Simulation summary

gaseous W(CO)5(SMe2), name: pentacarbonyl(dimethyl sulfide)tungsten; binary-encounter-Bethe (BEB) theory on Hartree-Fock orbitals with an ωB97M-V threshold (remark: not checked against measurements); total electron-impact ionization cross section at 50 eV 24.6 Å²; total electron-impact ionization cross section at 70 eV 26.8 Å²; total electron-impact ionization cross section at 100 eV 26.7 Å²; total electron-impact ionization cross section at 200 eV 22.0 Å²; total electron-impact ionization cross section at 500 eV 13.4 Å²; total electron-impact ionization cross section at 1000 eV 8.21 Å²
gaseous TiCl(NH2), name: amidochlorotitanium; binary-encounter-Bethe (BEB) theory on G0W0 levels//ωB97X-D3(BJ) (remark: not checked against measurements); total electron-impact ionization cross section at 50 eV 10.5 Å²; total electron-impact ionization cross section at 70 eV 10.9 Å²; total electron-impact ionization cross section at 100 eV 10.6 Å²; total electron-impact ionization cross section at 200 eV 8.36 Å²; total electron-impact ionization cross section at 500 eV 4.92 Å²; total electron-impact ionization cross section at 1000 eV 2.99 Å²
gaseous VCp(OH), name: (cyclopentadienyl)(hydroxo)vanadium; binary-encounter-Bethe (BEB) theory on G0W0 levels//ωB97X-D3(BJ) (remark: not checked against measurements); total electron-impact ionization cross section at 50 eV 17.5 Å²; total electron-impact ionization cross section at 70 eV 18.5 Å²; total electron-impact ionization cross section at 100 eV 18.2 Å²; total electron-impact ionization cross section at 200 eV 14.7 Å²; total electron-impact ionization cross section at 500 eV 8.83 Å²; total electron-impact ionization cross section at 1000 eV 5.41 Å²
gaseous Ag(dmae), name: (2-dimethylaminoethoxo)silver; binary-encounter-Bethe (BEB) theory on G0W0 levels//ωB97X-D3(BJ) (remark: not checked against measurements); total electron-impact ionization cross section at 50 eV 21.5 Å²; total electron-impact ionization cross section at 70 eV 22.9 Å²; total electron-impact ionization cross section at 100 eV 22.6 Å²; total electron-impact ionization cross section at 200 eV 18.4 Å²; total electron-impact ionization cross section at 500 eV 11.1 Å²; total electron-impact ionization cross section at 1000 eV 6.80 Å²